Calculated properties

Compound & Space group & Case & Functional & Remark & Result \\
\hline
a-GaZnO (Ga:Zn = 1:2) & - & H atom (neighbours Ga at 1.61 Å (which has 3 O), Zn at 1.91 Å (3 O); nearest O at 2.62 and 2.70 Å) at an O vacancy holding one H (charge +1; as H on metal; the missing O was bonded to 2 Ga and 1 Zn; nearest metals Ga at 2.1 Å, Zn at 2.3 Å, Ga at 2.4 Å, Ga at 3.0 Å and Zn at 3.2 Å) & LAK on r2SCAN geometries & such values missed their lab check, which had only other elements; a learned potential made the glass; includes a lasting rearrangement of the glass & ²H quadrupole coupling constant C_Q 0.059 MHz; electric field gradient asymmetry parameter 0.51 \\
amorphous Si$_{36}$O$_{75}$H$_6$ cell representing SiO$_2$ with one OH per six silicon atoms & - & one NH3 molecule, at one cell's bottleneck, in a ring of 11 Si and 11 O atoms, centred 2.21 Å from the nearest atom of the undisturbed glass, closest contact H to O 2.02 Å & PBE0-D3(BJ) on r2SCAN+rVV10 geometries & not checked against measurements; the glass is a bond-switching model; a lower path may be missing & permeation activation energy E$_P$ (maximum along the most favorable pathway through the glass, measured from the free gas) 0.40 eV; E$_a$ for diffusion (highest transition state on the easiest route through the glass vs. the most stable site) 1.27 eV \\
a-GaZnO (Ga:Zn = 2:1) & - & O vacancy holding one H (charge 0; as H on metal; the missing O was bonded to 2 Ga and 1 Zn; nearest metals Zn at 1.7 Å, Ga at 1.8 Å, Ga at 2.2 Å, Zn at 3.8 Å and Zn at 3.8 Å) & LAK on r2SCAN geometries & not checked against measurements; a learned potential made the glass; the structure isn't a minimum in HSE06; it may ionize in a larger cell; this form is never the stable one in HSE06 & standard deviation σ of the entire In, Ga and H hyperfine pattern in ESR 136.0 mT; standard deviation σ of the entire In, Ga and H hyperfine pattern in ESR after removing the nucleus with the largest contribution 8.6 mT; participation ratio (PR) of the spin density as a fraction of a roughly 170-atom cell 0.029 \\
4H-SiC(000-1) fully terminated with F, one per surface C atom & - & etch step F(g) → F (on its neighbour Si), with the surface's C-Si parted (the first reaction of F• near the C-Si back bond of (*Si)3CF), 0.98 nm^2 surface supercell & HSE06-D3(BJ)//r2SCAN+rVV10 with a ωB97M-V cluster correction & not checked against measurements; on the hexagonally stacked one of this polytype's two terraces & reactant adsorption energy before reaction (negative means binding) -0.02 eV \\
N5 Ta4 & I4/m, No. 87 & Fe-on-N substitution (FeN), most stable of the symmetry-inequivalent sites, chemical-potential limits from the pure elements or the onset of spontaneous vacancies, other compounds neglected & PBEsol on r2SCAN geometries & not checked against measurements & defect formation energy of dissolved Fe, Ta-rich chemical potentials, bulk Fe reference 1.10 eV; defect formation energy of dissolved Fe, N-rich chemical potentials, bulk Fe reference 3.37 eV \\
oxygen vacancy in amorphous In–Ga–Zn–O (In:Ga:Zn = 2:1:1) & - & - & DD-PBE0 & a learned potential made the glass; not checked against measurements & standard deviation among samples of the long-range migration barrier measured from the deepest site, charge +2 0.18 eV \\
Co & Fm-3m & C-C pair (interstitial C), 108-site supercell, 3.72 Å apart, sharing 1 host neighbour, each C beside 6 Co & r²SCAN & - & μ(C) 0.11 μ_B \\
AlN (0001) growth surface, 2×2, with N adatoms and H surface coverage & - & reaction GaCl3(g) + H* → GaCl2* + HCl(g) (exchange with a surface group; the molecule's Cl atom bonds to the surface group's H atom, and the rest of the molecule stays on the surface) at a surface N adatom, periodic surface cell, 1.00 nm² & RPBE//r2SCAN+rVV10 & not checked against measurements & reactant adsorption energy (negative if bound) -0.41 eV; net reaction energy including product desorption, from separated reactants to separated products 0.79 eV \\
B2 Zr1 & P6/mmm, No. 191 & Mn diffusion by exchange with a vacancy, at a Zr lattice site with a paired Zr vacancy, rich limits bounded by the pure elements or by spontaneously forming vacancies, no competing compounds included & RPBE on r2SCAN geometries & the same calculation in r2SCAN missed its lab check; may not be converged with the cell's size; diffusion in real samples may be far faster & E$_a$ for diffusion, equilibrium c$_v$, Zr-rich 9.81 eV; E$_a$ for diffusion, equilibrium c$_v$, B-rich 6.83 eV \\
hydroxylated m-ZrO$_2$(-111) at a bridging OH coverage of 4.5 nm⁻² & - & Cl atom (bonded to Cl, and to Zr of the surface; accepting an H bond from O) of intact adsorbed Cl2, areal coverage of 0.75 per square nanometer & PBEsol ΔSCF on r2SCAN+rVV10 geometries & its lab check passed, but had no case like this; at best metastable, as a reacted form is lower; a bond of the surface opens; less sure, as electrons probably drifted into a level that the hole pulls down & Cl 2p3/2 binding energy (referenced to the vacuum level of the adsorbate-free surface, calibrated to one measured line) 203.49 eV \\
Ga1 In1 O4 Zn1 & R3m, No. 160 & La-on-Zn substitution (LaZn), ordered model, q = +1, n$_{def}$ = 1×10²⁰ cm⁻³, without phonon-carrier scattering & HSE06 (partly with r2SCAN force constants) + T-matrix and Boltzmann transport & the same calculation in r2SCAN missed its lab check on dopants that give free carriers; the defect's scattering is probably a little low; the real, disordered material conducts heat much less well & lattice thermal conductivity along the c axis at room temperature 10.6 W/mK \\
hexagonal La$_2$O$_3$ & - & Ge-on-La substitution (GeLa), charge 0, spin 1/2, about C3v symmetry, nucleus: La with 7 O at 2.39 to 2.74 Å, 5.78 Å from the atom with the most spin, mean of 3 alike & r2SCAN on HSE06 geometries & this charge is never the stable one & ∫(ρ↑ − ρ↓) dV over the atom's Voronoi cell 0.001 electrons \\